## CsPbBr2Cl (P4/mmm)
PBEsol+D3(BJ) results
remark: doubtful: it includes the strain energy of another functional's geometry
formation energy referenced to the Pm-3m phases of CsPbBr3 and CsPbCl3: 0.792 meV/atom